Calculated properties

r2SCAN-D4/SMD//B3LYP-D4 predicts that the aqueous cleavage of the Ga-O bond of Ga(OH)2(H2O)-OZn(OH)(H2O)2 (a cluster model of an oxide of In, Ga, Zn or Sn, such as IGZO or ITO) by water (model with 3 extra explicit waters, bond hydrolysis in pure water) (remark: this method missed its lab check; the change with temperature is unreliable; the metal has fewer neighbors than in many solids, so may react far more easily than its film; the metal may hold too few waters; ωB97M-V's barriers on metals are below measured ones; forms with a further bridge, which can be much lower, were left out) has a log₁₀(k_TST/s⁻¹) per bond (pure H₂O, 80 °C) of 6.0 and a log₁₀(k_TST/s⁻¹) per bond (pure H₂O, 160 °C) of 6.0.

ωB97M-V/C-PCM//B3LYP-D4 gives the breaking of the silicon-silicon bond in SiF₃-SiH₃ (a molecular model of silicon) by the HF₂⁻ ion in water (plus 3 explicit H2O, etchant conc. 1 M, proceeding associatively) (remark: this method missed its lab check; the change with temperature is unreliable) a log10 of the per-bond transition state theory rate in s⁻¹ at 80 °C in 1 M etchant of 3.2.

LC-ωPBE-D3(BJ)/SMD//B3LYP-D4 predicts that the aqueous oxidation of the Si-H bond of Si(SiH3)(NH2)(OH)-H (a cluster model of silicon with nitrogen) by H2O2 (extra explicit H2O: 3, etchant: 1 mol/L, reaction type: multistep oxidation) (remark: this method missed its lab check; the change with temperature is unreliable; probably overstates the barrier, as another protonated group would leave first) has a log10 of the per-bond transition state theory rate in s⁻¹ at 80 °C in 1 M etchant of -3.1.

LC-ωPBE-D3(BJ)/SMD//B3LYP-D4 predicts that the aqueous cleavage of the Si-Si bond of SiH2(OH)-SiH2BH3⁻ (a cluster model of boron-doped silicon) by OH⁻ (3 further explicit waters, etchant at 1 mol/L, associative path) (remark: this method missed its lab check; the change with temperature is unreliable; continuum solvation is poor at so high a charge; B3LYP-D4 and ωB97M-V disagree, so the saddle may be misplaced) has a log10 of the per-bond transition state theory rate in s⁻¹ at 80 °C in 1 M etchant of -4.6.

r2SCAN-D4/SMD//B3LYP-D4 predicts that Sc-O bond breaking by F⁻(aq) in Sc₂O₃ modeled as a Sc(OH)₂(H₂O)-OSc(OH)₂(H₂O) cluster (pathway with the entering group first bound to the metal, at 1 M etchant with 3 more explicit waters) (remark: this method missed its lab check; the change with temperature is unreliable; the metal has fewer neighbors than in many solids, so may react far more easily than its film; the metal may hold too few waters; ωB97M-V's barriers on metals are below measured ones; forms with a further bridge, which can be much lower, were left out) has a log10 of the per-bond transition state theory rate in s⁻¹ at 80 °C in 1 M etchant of 6.8.

LC-ωPBE-D3(BJ)/SMD//B3LYP-D4 gives aqueous-phase hydrolysis by H2O of the Si–O bond of the SiO_xN_y model cluster Si(NH₂)(OH)₂-OSiH₃ (in neat water with 3 additional explicit waters, associative route) (remark: this method missed its lab check; the change with temperature is unreliable; probably overstates the barrier, as another protonated group would leave first) a log₁₀(k_TST/s⁻¹) per bond (pure H₂O, 80 °C) of 2.4 and a log₁₀(k_TST/s⁻¹) per bond (pure H₂O, 160 °C) of 2.9.

DLPNO-CCSD(T)/CBS//B3LYP-D4 plus ωB97M-V/SMD solvation gives Si-Ge bond breaking by OH⁻(aq) in SiGe modeled as a SiHF₂-GeH₃ cluster (plus 3 explicit H2O, etchant conc. 1 M, proceeding associatively) (remark: this method missed its lab check; the change with temperature is unreliable; rough, as its top isn't a saddle; ωB97M-V's barriers for Ge and SiGe are far above those from measured etch rates) a log10 of the per-bond transition state theory rate in s⁻¹ at 80 °C in 1 M etchant of 4.6.

PBE0-D3(BJ)/SMD//B3LYP-D4 predicts that the breaking of the silicon-silicon bond in SiH₂F-SiH₃ (a molecular model of silicon) by the OH⁻ ion in water (plus 3 explicit H2O, etchant conc. 1 M, proceeding associatively) (remark: this method missed its lab check; the change with temperature is unreliable; rough, as its top isn't a saddle) has a log10 of the per-bond transition state theory rate in s⁻¹ at 80 °C in 1 M etchant of 5.7.